[r2SCAN+U] K3ZnW2O9 [P21/c]: magnetic moment = 0.0 μB per atom
[DD-r2SCANH with spin-orbit coupling] Li6MgCd3Sb2O12 [P2]: calculated band gap = 4.8 eV
[HSE06] beta-NaFeO2-type zinc germanium nitride: calculated band gap = 3.3 eV; vs lab value: band gap = 3.4 eV (photoluminescence)
[r2SCAN+rVV10] Mo3TeS5 [Cmc21], (203) face (remark: may be polar): surface energy = 1.1 J/m²
[r2SCAN] Lu2Ir3Al9 [Cmcm], (001) face: surface energy = 1.9 J/m²
[r2SCAN] Ac5Si3 [P63/mcm], (10-12) surface: work function = 2.8 eV
[r2SCAN] RhSn2 [I4/mcm], (110) face: work function = 4.4 eV
[r2SCAN] PtGe2 [Cmce], dilute P solute: heat of solution of P = 0.52 eV, heat of solution of P at saturation = 1.20 eV, change of volume by one atom of P = -1.5 Å³, excess of the heat at saturation over that from the element = 0.68 eV
[HSEsol] MgAuScO3 [R3m]: magnetic moment = 0.0 μB per atom
[r2SCAN] Co2ZrO6 [Pbcn]: volume = 9 Å³ per atom
[HSE06] AgBi5Ta4O18 [Pmc21]: calculated band gap = 2.9 eV
[r2SCAN] NaGaGeO4 [Pna21], (011) face: surface energy = 0.9 J/m²
[r2SCAN+rVV10] NbVO2F6 [Cm], (010) surface: semilocal ionisation energy = 9.96 eV, semilocal electron affinity = 7.06 eV
[r2SCAN+rVV10] SnGeAs2 [C2/m]: shear modulus = 23 GPa, Young's modulus = 57 GPa
[HSE06] Li3N (lithium nitride) [Pm-3n]: calculated band gap = 4.3 eV; vs lab value: Li3N (P6/mmm): band gap = 2.2 eV (300 K)
[r2SCAN+rVV10] MoGa2 [Cmcm]: density = 8.72 g/cm³, energy above competing phases = -29 meV/atom, cohesive energy = 4.22 eV/atom, states at Fermi level = 0.28 per eV per atom